DD-r²SCANH with spin-orbit coupling gives CaGe7P10 (space group P1) an excess of the least direct gap over the band gap by DD-r2SCANH of 0.14 eV.

DD-r²SCANH with spin-orbit coupling predicts that TiSnO4 (space group Cmmm) has an excess of the least direct gap over the band gap by DD-r2SCANH of 0.00 eV.

DD-r²SCANH with spin-orbit coupling predicts that half-Heusler LiMgSb (space group F-43m) has an excess of the least direct gap over the band gap by DD-r2SCANH of 0.98 eV.

DD-r²SCANH with spin-orbit coupling predicts that NaCuS2 (space group Pnnm) has an excess of the least direct gap over the band gap by DD-r2SCANH of 0.47 eV.

DD-r²SCANH with spin-orbit coupling gives ordered Mg0.25Hg0.75S (space group P-43m) an excess of the least direct gap over the band gap by DD-r2SCANH of 0.00 eV.

DD-r²SCANH with spin-orbit coupling gives KCu2VS4 (space group Ama2) an excess of the least direct gap over the band gap by DD-r2SCANH of 0.07 eV.

DD-r²SCANH with spin-orbit coupling gives Ba2PI (space group R-3m) an excess of the least direct gap over the band gap by DD-r2SCANH of 0.00 eV.

DD-r²SCANH with spin-orbit coupling gives InSn2I5 (space group I4/mcm) an excess of the least direct gap over the band gap by DD-r2SCANH of 0.20 eV.